First-principles data

When IrCoNiSi6 (Imm2) is calculated with DFT-LDA, the density of states within about 0.2 eV of the Fermi level is 0.277 states/eV per atom.